DFT results

compound & space group & system & functional & remark & result \\
\hline
Ir$_{7}$In & Fm$\bar{3}$m & neutral boron interstitial (B$_\text{i}$), 32-atom cell, Ir-rich & vdW-DF-cx & doubtful: it includes the strain energy of another functional's geometry & defect formation energy 0.85 eV \\
Cu$_{2}$SiS$_{3}$ & Cmc2$_{1}$ & - & GGA-PBEsol & - & volume 17.2 Å³ per atom \\
BaScAu (101) surface & P4/nmm & 12.1 Å film & BEEF-vdW & - & work function 3.20 eV \\
Nb10Mo & C2/m & neutral Nb vacancy (site 2 of 5), 33-atom cell, Nb-rich & GGA-PBEsol & - & defect formation energy 3.18 eV \\
Mg2Ga & P-62m & Al substituting for Mg (next to 6 Ga and 6 Mg), 1 in 24 & r²SCAN & - & density of states within about 0.4 eV of the Fermi level 0.394 states/eV per atom \\
NbCo$_{3}$Al$_{2}$ & P4/mmm & - & HSE06 & - & calculated band gap 0.00 eV \\
Rb$_{2}$PdSe$_{2}$ & Immm & - & GGA-PBEsol & - & volume 28.6 Å³ per atom \\
Y3NbO7 & C2221 & neutral Nb vacancy, 44-atom cell & HSE06 & - & calculated widest gap near the Fermi level 2.090 eV; calculated gap between filled and empty levels 0.564 eV; net spin moment of the cell 5 μB; largest spin moment on one atom 0.993 μB \\